- α-cristobalite SiO2(101) with 4.9 single silanols per nm², C atom (in C2F3O2; bonded to 2 O and C) of the adsorbed product of the step OH* + CF3COOH → O2CCF3* + H2O, coverage 0.61 per nm²: r2SCAN on r2SCAN+rVV10 geometries (remark: the product may have lower forms; less sure, as electrons probably drifted into a level that the hole pulls down) Bader atomic charge q(C) in the core-hole final state, hole charge counted 0.60 e, extra electrons in the adsorbate's Bader volumes with the core hole relative to the ground state (overestimate of charge transfer) 0.17